DFT results

Compound; Symmetry; Method; Remark; Energy relative to the composition-weighted average of Li2SrO2 and Li2BaO2 in their P-3m1 forms [meV atom⁻¹]
BaLi4O4Sr; C2/m, monoclinic; rigid-ion Morse (force field); doubtful: the cell and its end members may not have kept one structure; 8.592